Calculated properties

[PBEsol+D3(BJ)] Cu3Ba4 [C2/m]: N(E) within ~0.4 eV of EF = 0.867 states/eV per atom
[DFT-HSE06] Ti2Mo2Rh [I4/mmm], Mn substituting for Mo, 1 in 10: N(E) within ~0.4 eV of EF = 0.362 states/eV per atom
[DFT-PBEsol] SnGe2Si5 [P3m1], Co substituting for Si (site 4 of 10), 1 in 30: N(E) within ~0.4 eV of EF = 0.167 states/eV per atom
[DFT-PBEsol] CoIr2Ru [I-4m2], neutral V(Co), calculated in a cell of 32 atoms: N(E) within ~0.4 eV of EF = 1.238 states/eV per atom
[optB86b-vdW] NiRuSi [Pnma]: N(E) within ~0.4 eV of EF = 0.821 states/eV per atom
[MS-PBEl] WTaSSe3 [P-3m1], P(Se) (site 2 of 3), site fraction 1/18: N(E) within ~0.4 eV of EF = 0.325 states/eV per atom
[rev-vdW-DF2] WTaS2Te2 [P-6m2], Nb(Ta), 25% Nb doping (remark: doubtful: the cells may differ in a second way, such as a distortion that only some of them made, so their differences needn't come from the stated change): N(E) within ~0.4 eV of EF = 0.582 states/eV per atom
[DFT-PBEsol] IrCs2FCl5 [I4mm], neutral V(Cl) (site 2 of 2), calculated in a cell of 36 atoms: N(E) within ~0.4 eV of EF = 0.648 states/eV per atom, spin polarisation near the Fermi level = -30.49 %, net spin magnetic moment per cell = 2.997 μ_B, maximum spin magnetic moment on a single atom = 0.433 μ_B
[DFT-HSE06] GaTi4C3 MAX phase, Nb(Ti) (3-fold site), 3.12% Nb doping: N(E) within ~0.4 eV of EF = 0.193 states/eV per atom
[DFT-r2SCAN] VRuFePt [Pmmm] (remark: doubtful): N(E) within ~0.4 eV of EF = 0.742 states/eV per atom, spin polarisation near the Fermi level = -43.98 %, maximum spin magnetic moment on a single atom = 3.139 μ_B
[DFT-r2SCAN] Ni2Pt [C2/m], Pd(Ni) (next to 8 Ni and 4 Pt), site fraction 1/24: N(E) within ~0.4 eV of EF = 1.071 states/eV per atom, spin polarisation near the Fermi level = -68.35 %, net spin magnetic moment per cell = 24.6 μ_B, maximum spin magnetic moment on a single atom = 0.938 μ_B
[DFT (LDA)] Cu3Au4Ni [Pmmm], neutral V(Cu) (next to 8 Au, 2 Cu and 2 Ni), calculated in a cell of 32 atoms: N(E) within ~0.4 eV of EF = 0.545 states/eV per atom